Cs2F8Pb (space group C2/m) was studied in HSE06, where its theoretical band gap E_g equals 5.17 eV.
LaMg5 (space group Cmmm) was studied in r²SCAN, where its formation enthalpy equals -0.04 eV per atom.